Task: estimate the r²SCAN result for Sr2BiScO6 (Fm-3m).
Answer: electron effective mass 0.55 m_e

Q: What does r2SCAN+rVV10 give for Ca3SbP (Cmcm)?
A: The electron effective mass is 0.57 m_e.

Task: estimate the r2SCAN+rVV10 result for C9H4FeN2O4 (P21/c).
Answer: electron effective mass 13.00 m_e

Task: estimate the r2SCAN+rVV10 result for RuCsHBr6 (#2).
Answer: electron effective mass 38.00 m_e